Calculated properties

MnNbBaAs2 in I-4m2, (100) surface, 8.0 Å thick layer by PET-OMat-S (machine-learned potential) => surface energy σ 1.02 J/m²
Ag2LiGe in Fm-3m, (110) surface, 6.8 Å thick layer by PBE => surface energy σ 0.70 J/m²
Ni3Sn2Sb2 in C2/m, (001) surface, 5.2 Å film by SevenNet-0 (machine-learned potential) => surface energy σ 0.48 J/m²
L12 Pt3Pd, (111) surface, 11.4 Å thick layer by EAM (force field) => surface energy σ 2.02 J/m²
Ru2Sb2TeS in P21, (001) surface, 12.0 Å thick layer by PBEsol (remark: doubtful: it includes the strain energy of another functional's geometry) => surface energy σ 1.73 J/m²
MnV in Pm-3m, (110) surface, 4.1 Å thick layer by LDA (remark: doubtful) => surface energy σ 3.53 J/m²
ZrHf2C3 in Immm, (001) surface, 14.7 Å thick layer by PET-OMat-S (machine-learned potential) => surface energy σ 3.31 J/m²
AlB2P3 in Cmc21, (110) surface, 15.5 Å thick layer by LDA (remark: doubtful: it includes the strain energy of another functional's geometry) => surface energy σ 1.36 J/m²
BeLiP in P4/nmm, (100) surface, 7.2 Å thick layer by SevenNet-l3i5+D3(BJ) (machine-learned potential) => surface energy σ 1.16 J/m²
rock-salt SnTe in Fm-3m, (001) surface, 9.4 Å film by r2SCAN => surface energy σ 0.25 J/m²
rutile tin(IV) oxide, (110) surface, 13.5 Å thick layer by RPBE (remark: doubtful: it includes the strain energy of another functional's geometry) => surface energy σ 0.77 J/m²
MoW3Ta in Fmm2, (010) surface, 9.0 Å thick layer by r2SCAN => surface energy σ 3.25 J/m²